Calculated properties

r2SCAN meta-GGA predicts that CaSrO2 (#164) (P-3m1 order with 12% unlike pairs) has a volume per atom of 15.3 Å3/atom.
PET-OMat-S (machine-learned potential) predicts that AlCoRuW (#47) has a volume per atom of 13.7 Å3/atom.
PET-MAD-S 1.6 (machine-learned potential) predicts that Ga5N2PAs2 (#44) (remark: without LO-TO splitting) has a highest-frequency Γ mode without LO–TO splitting of 560 cm^-1.
DFT (PBEsol) predicts that germanium carbide (#156) (on the lattice of SiC) has an effective mass of electrons of 0.47 mₑ.
HSE06 hybrid DFT predicts that AlO (Imm2) (-1% biaxial strain in the (010) plane) (remark: doubtful) has an effective mass of electrons of 0.66 mₑ.
HISS gives Sn8PtNi7 (#164) a volume per atom of 17.1 Å3/atom.
SCAN gives Al5NiNbTa (#25) (remark: doubtful: it includes the strain energy of another functional's geometry) an E_f of -0.35 eV atom⁻¹.
MACE-MPA-0 (machine-learned potential) predicts that AlMn2WB4 (#47) (remark: without LO-TO splitting) has a highest-frequency Γ mode without LO–TO splitting of 826 cm^-1.